First-principles data

WC-type NbN (11-20) (P-6m2, no. 187), 10.3 Å film; LDA; vacuum work function: 4.32 eV [expt.: NbN (phase not stated): work function = 3.92 eV]
Sn5SiC6 (P31m, no. 157), substitutional B impurity at the C site (site 3 of 3), 1 in 18; r²SCAN; substitutional energy: 0.76 eV